First-principles data

Calculations on NiFe2S3 (R-3c) with r2SCAN yield an E_f of -0.43 eV atom⁻¹.
Calculations on CrFeNiO₄ (Imma, orthorhombic) with r2SCAN yield an E_f of -1.88 eV atom⁻¹.
Calculations on Fe₃O₆Sc (P2₁, monoclinic) with r2SCAN+U yield an E_f of -2.21 eV atom⁻¹.
With r2SCAN, we obtain for the (100) surface of IrMnSi (Pnma, orthorhombic) a specific surface energy of 1.85 J/m2.
Calculations on B₂₂C₇ (P1, triclinic) with r2SCAN yield a modulus of rigidity (G) of 245 GPa and a modulus of elasticity in tension of 556 GPa.
With r2SCAN+rVV10, we obtain for P₂RhW₃ (I4̄m2, tetragonal) an E_f of -0.32 eV atom⁻¹.
Calculations on InO₄Rb₂Tl (I4̄, tetragonal) with DD-r2SCANH with spin-orbit coupling yield a computed bandgap of 3.32 eV.
With r2SCAN, we obtain for CuIrO₂ (P2/m, monoclinic) a computed bandgap of 0.00 eV.